Calculations on K$_2$NbCl$_2$Br$_4$ [C2/m] with DFT-r2SCAN yield an E$_{form}$ of -1.7 eV atom⁻¹.